[r²SCAN+rVV10] 2H-MoTe2 (P63/mmc) with a substitutional Ta_Mo density of 4.1×10²⁰ cm⁻³ (3.12% of the Mo sublattice), bulk layered crystal, periodic array of neutral dopants, at the undoped r2SCAN+rVV10 lattice, site symmetry -6m2 (remark: not checked against measurements): mean nearest-neighbor distance of Ta = 2.763 Å, displacement of Ta from the lattice site = 0.00 Å, mean nearest-neighbor distance of the replaced atom in the undoped host = 2.722 Å